gamma-BeCu; r²SCAN + SOC (remark: not checked against measurements); ρλ at constant λ 6.35 ×10⁻¹⁶ Ω m²
CoSi2 (Fm-3m), fluorite-type structure, in biaxial tension in (110), equal strains in the plane, free along its normal; r²SCAN (remark: past the first instability in r2SCAN); in-plane Cauchy stress (σ_1 + σ_2)/2 under 14% biaxial strain 22.8 GPa; in-plane Cauchy stress (σ_1 + σ_2)/2 under 14.5% biaxial strain 22.0 GPa; in-plane Cauchy stress (σ_1 + σ_2)/2 under 15% biaxial strain 21.5 GPa; in-plane Cauchy stress (σ_1 + σ_2)/2 under 16% biaxial strain 20.2 GPa
NH2/NH-terminated β-Si3N4(0001) with 6.0 NH2 nm⁻² and 6.0 NH nm⁻², I atom (in HfI3; bonded to Hf; accepting an H bond from N; one of 3 alike) of the adsorbed product of the step N-H* + HfI4 → N-HfI3* + HI, coverage 0.67 per nm²; HSE06 ΔSCF on r²SCAN+rVV10 geometries (remark: its lab check passed, but had no case like this; the product may have lower forms); I 3d5/2 binding energy (referenced to the vacuum level of the adsorbate-free surface, calibrated to one measured line) 622.42 eV
single N-for-O substitution in an amorphous oxide with cation composition In:Ga:Zn = 2:1:1, at an O site originally bonded to Ga at 1.79 Å, Zn at 1.93 Å, In at 2.08 Å; r²SCAN (remark: a learned potential made the glass; not checked against measurements, and a related check on crystals missed; one site in one model); (+1/−1) level relative to the valence band maximum 1.10 eV
(2×1)-reconstructed Si(100) surface with each dimer atom capped by one Cl, surface Si atom (bonded to 2 Si, and to 2 O of the adsorbate; 1.1 Å below the adsorbate-free surface's top heavy atom) beside intact adsorbed RuO4, coverage 0.85 per nm²; HSE06 ΔSCF on r²SCAN+rVV10 geometries (remark: its lab check passed, but had no case like this; at best metastable, as a reacted form is lower; a bond of the surface opens); Si 2p3/2 binding energy (referenced to the vacuum level of the adsorbate-free surface, calibrated to one measured line) 106.48 eV; binding energy offset of the silicon 2p3/2 photoemission peak from the substrate's own peak 1.41 eV
wurtzite AlN with Lu on 33.3% of the cation sites, (0001) film at +2% biaxial strain, one quasi-random Al32Lu16N48 cell; PBEsol (remark: the same calculation in r2SCAN+rVV10 missed its lab check); high-frequency dielectric constant perpendicular to the c axis 5.50; ε_zz^∞ (z ∥ c) 5.78
H(ads) on Mo(110) predosed with H to 10.7 atoms per nm², 1.12 nm² cell; rev-vdW-DF2 (remark: this method missed its lab check on clean surfaces); ΔE_f (vs. H2(g)) -0.64 eV; E_ads − E_ads(clean surface), positive if weaker 0.07 eV
clean W(110) vs. a-Si3N4 bearing 4.3 NH2/nm² and 4.3 NH/nm², initial uptake of HfI4 after the inhibitor butanal (100 Pa; a layer with a one-molecule gap in each cell wherever it stays), precursor at 10 Pa; transition-state theory on r²SCAN+rVV10 (no better than guessing on published processes) (remark: this method missed its lab check on sticking probabilities; first steps on ideal surfaces, not a film's selectivity; one patch of a glass that a learned potential made; the slab has a lower form; this approach missed its lab check on selectivity; uptake on Si3N4 may be too high; uptake on W(110) may be too low); log10 of the uptake rate ratio of W(110) to Si3N4 at 150 °C 0.0
O2 on p(2×1)-O/W(110), 0.5 ML O in threefold hollows, coverage 0.88 per nm², reacted: split into 2 × O (on W), 1 O-O bond opened; r²SCAN+rVV10 (remark: not checked against measurements; other products may be lower); adsorption energy of the reacted state relative to the gas-phase molecule (negative if exothermic) -8.16 eV
Ga single atom on suspended monolayer h-BN containing a four-atom vacancy cluster (N + 3 nearest neighbours), where it lands; r²SCAN+rVV10 (remark: this method missed its lab check); out-of-plane distance from the center plane of the sheet 0.01 angstrom
gas-phase reaction Hf(NEt2)4 + H2S → Hf(NEt2)3(SH) + HNEt2; transition-state theory on ωB97M-V//PBE0-D3(BJ) (remark: not checked against measurements; the barrier from the reactants' complex may be much higher); common logarithm of the pseudo-unimolecular rate constant in s⁻¹ at 200 °C with the co-reactant at 100 Pa 0.4; common logarithm of the pseudo-unimolecular rate constant in s⁻¹ at 300 °C with the co-reactant at 100 Pa 0.6; common logarithm of the pseudo-unimolecular rate constant in s⁻¹ at 400 °C with the co-reactant at 100 Pa 0.7
model 2 of the SiO2/Si(110) interface, Si dangling bond (backed by three Si, a centre of the Pb family) near the interface, 2.2 Å into the Si from interface 2, Fermi level at the VBM of Si, against H2 molecules; r²SCAN (remark: one site in one model; not checked against measurements); E_f from the H-passivated site, q = +1 1.16 eV; E_f from the H-passivated site, q = 0 1.12 eV; E_f from the H-passivated site, q = -1 1.69 eV
one Re atom on a free-standing pristine PtS2 monolayer with the octahedral 1T structure; r²SCAN+rVV10 (remark: not checked against measurements; assumes that the spin changes freely); E_b for penetration through the sheet, from the landing site 1.73 eV; cross-layer diffusion barrier from the global-minimum site 1.74 eV
monoclinic ZnGaInO4 (P2/m), Al_Zn-O_i, Ga and Zn ordered in rows, charge -1, C1 symmetry, local vibrational mode: the 2nd highest of 5 found about its light atoms; RPBE at r²SCAN's lattice (remark: its lab check passed, but had no case like this; further local modes may be missing); ω_harm (84-site cell, 1 k-point) 892 1/cm
dissociation of gas-phase SiH3Cl⁺ into SiH2Cl⁺ and H; ωB97M-V//ωB97X-D3(BJ) (remark: not checked against measurements); ΔE_diss(0 K) 0.46 eV
rearranged OH-bearing amorphous SiO2 surface at an adsorbed HF coverage of 1.4 nm⁻², 1.45 nm² cell; r²SCAN+rVV10 (remark: a rebuilt layer, which a real surface needn't reach; one patch of a glass that a learned potential made); mean QTAIM (Bader) atomic charge in the starting surface, surface Si subsequently bonded to 1 added F 3.35 e; average Bader charge on surface Si atoms with 1 added F, after surface modification 3.37 e; average backbond length to O before the modification for surface Si bound to 1 of the added F (intact backbonds only) 1.625 angstrom; ⟨d(Si–O)⟩ of the intact back bonds after modification for surface Si bonded to 1 of the added F atoms 1.610 angstrom
α-MoO3(010)-supported Cu_4 cluster (bare support), lowest form found, unreacted with the surface; PBEsol (remark: the same calculation in r2SCAN+rVV10 missed its lab check; may include a change of the surface itself; the program warned about an electronic state); detachment energy of one atom to an isolated adatom 0.62 eV
hexagonal La2O3, substitutional vanadium on the La site; HSE06; nearest-neighbour distance d_NN of V (neighbour: O), charge +2 1.70 angstrom; distance of the V atom from the lattice site, charge +2 0.81 angstrom; nearest-neighbour distance d_NN of V (neighbour: O), charge +1 1.75 angstrom; distance of the V atom from the lattice site, charge +1 0.75 angstrom; nearest-neighbour distance d_NN of V (neighbour: O), charge 0 1.90 angstrom; distance of the V atom from the lattice site, charge 0 0.68 angstrom
aqueous [Al(NH2OH)(OH)(H2O)4]²⁺, octahedral, singlet, ligand bound by 1 O on N, protonated at amine N; ligand, in any protonation state: hydroxylamine; B3LYP-D4/C-PCM with no outer waters; d(O–H) of the most positively charged hydrogen 0.972 angstrom; vibrational zero-point energy 417.3 kJ/mol; ligancy of Al 6
bare Mo(110) as against amorphous SiO2 with 4.1 × 10¹⁴ OH/cm², initial uptake of trimethylgallium with no inhibitor, precursor at 10 Pa; transition-state theory on rev-vdW-DF2//r²SCAN+rVV10 (no better than guessing on published processes) (remark: this method missed its lab check on sticking probabilities; first steps on ideal surfaces, not a film's selectivity; one patch of a glass that a learned potential made; the slab has a lower form; this approach missed its lab check on selectivity; uptake on Mo(110) may be too high); log10 of the uptake rate ratio of Mo(110) to SiO2 at 150 °C 1.4; log10 of the uptake rate ratio of Mo(110) to SiO2 at 250 °C 2.1; log10 of the uptake rate ratio of Mo(110) to SiO2 at 350 °C 2.6
amorphous Ga2O3, O atom (bonded to 3 Ga; 3.73 Å from the defect) at an O vacancy holding two H (charge +2; as one H on metal and a hydroxyl; the missing O was bonded to 3 Ga; nearest metals Ga at 1.8 Å, Ga at 1.8 Å, Ga at 2.6 Å, Ga at 3.1 Å and Ga at 3.5 Å); r²SCAN (remark: such values missed their lab check; a learned potential made the glass); electric quadrupole coupling constant C_Q of the O-17 nucleus -4.76 MHz; η_Q 0.84
bixbyite In2O3 (Ia-3), point defect V_In, charge -3, on the In site with 6 O at 2.18 Å, atom: O with 3 In at 2.04 to 2.13 Å, 2.5 Å from the defect; r²SCAN; ground-state q_Bader(O) -1.26 e; Bader charge difference Δq of O (defective minus pristine crystal) 0.03 e
R3m InGaZnO4 with Sb substituted for 6.25% of the Zn atoms (7.7×10²⁰ cm⁻³), crystal with Ga and Zn in separate layers, periodic array of neutral dopants, at the undoped r2SCAN lattice, site symmetry m; r²SCAN (remark: not checked against measurements); relative change in lattice parameter c on relaxing the cell 0.615 %; lattice strain perpendicular to the c axis upon cell relaxation 0.221 %; Δa/a per unit doping concentration 4.60 Å³; computed lattice-strain contribution to the doping-induced band gap change -0.047 eV
Mg-Ti codoped zincblende AlN with 25% and 25% of the cations replaced, respectively, stress-free, one quasi-random Al24Mg12Ti12N48 cell; r²SCAN+rVV10 (remark: not checked against measurements); energy relative to the wurtzite-type (B4) structure 84.4 meV per formula unit
BaZrO3 (perovskite, 8 f.u. cell, 6 Ca in place of Ba), one quasi-random cell, stress-free, space group P42mc; r²SCAN+rVV10 (remark: not checked against measurements); average length of the bonds to calcium 2.455 angstrom; length of the shortest bond to any calcium atom 2.296 angstrom; effective CN of Ca atoms 6.4; max. Ca displacement from ideal site 0.46 angstrom; average length of the bonds to barium 2.827 angstrom; length of the shortest bond to any barium atom 2.599 angstrom
one indium atom on free-standing monolayer 1H-MoS2 with one molybdenum vacancy, where it lands; r²SCAN+rVV10 (remark: this method missed its lab check); out-of-plane distance from the center plane of the sheet 3.37 angstrom
diffusion of the Si self-interstitial along the coincidence interface of B20 CoSi(001) with two sheets of graphene, matched at 4:15 surface cells, rotated by 15°, graphene strained by 0.8% and -3%; RPBE+D4 (remark: the same calculation in r2SCAN missed its lab check; an idealized interface; the defect's lowest form includes an antisite, and might come apart; not relaxed in its magnetic state; the interface was relaxed in a higher electronic state); E_seg relative to the same defect in bulk CoSi (negative = bound) -5.23 eV
gaseous AuS, name: gold monosulfide; ωB97X-D3(BJ); net Hirshfeld charge on the Au atom 0.21 e; net Hirshfeld charge on the S atom -0.21 e; Hirshfeld N_α − N_β for the Au atom 0.10; Hirshfeld N_α − N_β for the S atom 0.90
shorted FeCAP made of (001)-oriented Pca21 ZrO2 and Ti(0001) electrodes, 8 cation planes thick, hcp Ti strained to fit the film, abrupt single-domain model, polarization counted from cubic fluorite, planes counted from the interface that the polarization points away from; r²SCAN+rVV10 (remark: not checked against measurements; the film became distorted at an interface); avg. cation Bader charge, cation plane no. 7 2.54 e; avg. cation Bader charge, cation plane no. 8 1.98 e
one niobium atom on free-standing monolayer 1H-MoS2 with a vacancy of one molybdenum and three of its sulfur neighbours (cut from the upper face), where it lands from above; r²SCAN+rVV10 (remark: this method missed its lab check); out-of-plane position relative to the sheet center plane 0.31 angstrom
a-HfO2 with an OH site density of 6.7 sites/nm², reaction O-H* + AlMe2(OiPr) → O-AlMe2* + iPrOH (AlMe2(OiPr) = isopropoxodimethylaluminium), 1.19 nm² cell, gas at 10 Pa; transition-state theory on optB88-vdW//r²SCAN+rVV10 (remark: r2SCAN+rVV10 missed its lab check on sticking probabilities; includes a rearrangement of the surface; one patch of a glass that a learned potential made); Arrhenius E_a of the reaction from the adsorbed state at 250 °C 0.35 eV; log10[k(250 °C)/s⁻¹] for the adsorbed precursor state reacting 9.5
gaseous Mg(acnac)2, acnac: 4-methylamino-3-penten-2-onato; PBE0-D3(BJ); Mg-N bond distance, center to ligand 2.045 angstrom; Mg-O bond distance, center to ligand 1.925 angstrom; IAO partial charge of the central Mg atom 1.63 e; QTAIM atomic charge q(Mg) at the central atom 1.74 e